Calculated properties

Compound  Symmetry  System  Method  Remark  Result
tetragonal Ti2CN  No. 141  Au interstitial (Au_i), an ordered alloy  optB86b-vdW on r2SCAN geometries  not checked against measurements; it pushes an atom of C off its site  solution energy (against bulk Au) 10.10 eV
interstitial Ni in amorphous Ta2O5  -  charge +3, Fermi level at mid-gap, mean over cells' lowest sites  PBEsol on r2SCAN geometries  not checked against measurements; a learned potential made the glass  solution energy (against bulk Ni) 1.26 eV; solution energy (against a free Ni atom) -4.20 eV
tetragonal TiAlN2  No. 141  bromine trapped by the aluminum vacancy, Br next to 6 N and 3 Ti and 1 Al, one Ti atom moved from its own site to a site of Al, including the vacancy's formation, Br taken from HBr with release of H2, removed Al referred to the pure element  PBEsol on rescaled r2SCAN geometries  not checked against measurements  solution energy (without zero-point energy) 8.96 eV; solution energy (with zero-point energy from r2SCAN) 8.98 eV
tetragonal TiTaN2  No. 141  substitutional Ga on the Ta site (GaTa), an ordered alloy  RPBE on r2SCAN geometries  not checked against measurements  solution energy (against bulk Ga and bulk Ta) 2.49 eV
cubic WN  No. 221  substitutional Cd on the W site (CdW)  r²SCAN  not checked against measurements  solution energy (against bulk Cd and bulk W) 4.25 eV
cubic NbC  No. 225  fluorine trapped by the niobium vacancy, F next to 5 Nb and 7 C, host C displaced off the lattice sites, including the vacancy's formation, F taken from F2 gas, removed Nb referred to the pure element  RPBE on rescaled r2SCAN geometries  not checked against measurements; the defect's cell may have distorted, which slightly raises its energy  solution energy (without zero-point energy) 2.54 eV; solution energy (with zero-point energy from r2SCAN) 2.55 eV
interstitial Ag in amorphous HfSiO4  -  charge +1, Fermi level at mid-gap, mean over cells' lowest sites  HSE06 on r2SCAN geometries  not checked against measurements; a learned potential made the glass  solution energy (against a free Ag atom) -1.91 eV
TaN  P-6m2  Au on N's site, rich limits set by the pure elements or spontaneous vacancies, ignoring other compounds  r²SCAN  not checked against measurements; may not be converged with the cell's size  solution energy (Ta-rich, Au from bulk Au) 9.58 eV; solution energy (N-rich, Au from bulk Au) 12.23 eV
BSG (Si30B8O72, B:Si = 4:15)  -  one CO2 molecule, at one cell's lowest site, centred 3.32 Å from the nearest atom of the undisturbed glass, closest contact O to O 3.08 Å  rev-vdW-DF2 on r2SCAN+rVV10 geometries  not checked against measurements; the glass is a bond-switching model  solution energy (from the free gas, negative if bound) -0.39 eV
cubic Al  No. 225  substitutional Ru (RuAl)  PBEsol on r2SCAN geometries  not checked against measurements  solution energy (against bulk Ru) -1.49 eV
hexagonal WC  No. 187  substitutional La on the W site (LaW)  r²SCAN  not checked against measurements; may not be converged with the cell's size  solution energy (against bulk La and bulk W) 7.19 eV
cubic TiN  No. 225  substitutional Nb on the Ti site (NbTi)  optB86b-vdW on r2SCAN geometries  not checked against measurements  solution energy (against bulk Nb and bulk Ti) 1.55 eV
tetragonal Ti2N  No. 136  chlorine trapped by the nitrogen vacancy, Cl next to 6 Ti, including the vacancy's formation, Cl taken from HCl with release of H2, removed N referred to the pure element  r²SCAN  not checked against measurements  solution energy (without zero-point energy) 5.13 eV; solution energy (with zero-point energy) 5.15 eV
hexagonal NbSi2  No. 180  Co interstitial (Co_i)  RPBE on r2SCAN geometries  not checked against measurements  solution energy (against bulk Co) 1.02 eV
interstitial In in amorphous LaAlO3  -  charge +2, Fermi level at mid-gap, mean over cells' lowest sites  HSE06 on r2SCAN geometries  not checked against measurements; a learned potential made the glass  solution energy (against a free In atom) -0.80 eV
interstitial Ir in amorphous Ta3N5  -  charge +1, Fermi level at mid-gap, mean over cells' lowest sites  DD-PBE0 on r2SCAN geometries  not checked against measurements; a learned potential made the glass  solution energy (against a free Ir atom) -6.69 eV